{"formula": "HfS2(P-3m1):Re_Hf 4.17%, 6.2×10²⁰ cm⁻³", "case": "layered bulk, neutral dopants in a periodic supercell, undoped r2SCAN+rVV10 lattice parameters, without SOC", "xc": "LAK on r2SCAN+rVV10 geometries", "remark": "not checked against measurements", "share of the conduction band edge on Re [%]": 11, "spin splitting of the conduction band edge (minority minus majority) [eV]": -0.128}